Computed values

ωB97M-V//ωB97X-D3(BJ) gives gaseous GaBr3(CO) (name: tribromo(carbonyl)gallium) a C 2p share of the extra electron's orbital in the relaxed anion of 45 %, a O 2p share of the extra electron's orbital in the relaxed anion of 23 %, a Br 4p share of the extra electron's orbital in the relaxed anion of 15 %, a Ga 4s share of the extra electron's orbital in the relaxed anion of 6 %, a share of the extra electron's orbital in the relaxed anion that lies outside the free atoms' occupied shells of 6 % and a root-mean-square radius of the extra electron's orbital in the relaxed anion of 2.0 Å.